Computed values

DFT (PBEsol) predicts that L12 Cu₃Pd has a formation enthalpy of -0.09 eV/atom. revTPSS predicts that marcasite FeTe₂ has a formation enthalpy of -0.20 eV/atom. Experiment gives it a formation enthalpy of -17.2 kcal/mol (298 K).